Simulation summary

Task: estimate the DFT-PBEsol result for orthorhombic Zr2CoPd3Ge3 (Amm2, no. 38).
Answer: volume 15.7 Å³/atom